* orthorhombic RbMnOF3 (Pbam): DFT (r2SCAN) magnetization M 0.50 Bohr magnetons per atom
* orthorhombic Pt2GaBi (Pmmn): DFT-PBE (remark: doubtful: it includes the strain energy of another functional's geometry) formation energy per atom -0.42 eV/atom
* tetragonal TaO2F (tantalum dioxide fluoride) (P4/mmm), -2.4% [001] uniaxial strain: HSE06@PBE calculated electronic band gap 3.34 eV [observed: unstrained TaO2F (Pm-3m): optical gap = 4.1 eV (powder, diffuse reflectance)]
* Nb4Fe2C (Fd-3m): DFT-PBE largest atomic spin magnetic moment 1.740 μB